Simulation summary

ZnHfSr₂ [Pmma, #51] by DFT (r2SCAN) => ΔE_f -0.13 eV per atom
ZrCo₃O₅ [Pca2₁, #29] by r²SCAN+U => ΔE_f -2.08 eV per atom
Tc₂SnSrO₆ [R3, #146] by hybrid DFT (HSE06) => ΔE_f -1.77 eV per atom
Bi₄O₆S₄ [P1̄, #2] by r²SCAN+rVV10 => ΔE_f -1.08 eV per atom
Pd₂NbYSe₅ [P2₁/c, #14] by r²SCAN+rVV10 => ΔE_f -1.02 eV per atom
YLaB₈ [P4₂/mnm, #136] by DFT (r2SCAN) => ΔE_f -0.63 eV per atom
Ba4Mn3O10 [Cmce] by DFT (r2SCAN) => ΔE_f -2.67 eV per atom
YBiCoS5 [Pmc21] by r²SCAN+rVV10 => ΔE_f -0.93 eV per atom
TiGaSc₂O₆ [R3, #146] by r²SCAN+U => ΔE_f -3.25 eV per atom
InAg₂Ge [Cmcm, #63], spin polarization neglected by DFT (r2SCAN) => ΔE_f -0.01 eV per atom
CuGaP [Pmm2] by r²SCAN+rVV10 => ΔE_f -0.31 eV per atom
Ga₃Co₂ [I4/mmm, #139] by DFT (r2SCAN) => ΔE_f -0.11 eV per atom
InAg₃GeO₅ [Cm, #8] by DFT (r2SCAN) => ΔE_f -1.04 eV per atom
BiNbO4 [Cmc21] by SCAN => ΔE_f -2.20 eV per atom
MoTaBa₂O₆ [Fm3̄m, #225] by DFT (r2SCAN) => ΔE_f -2.99 eV per atom
MoGaCuO₅ [Pca2₁, #29] by r²SCAN+rVV10 => ΔE_f -1.80 eV per atom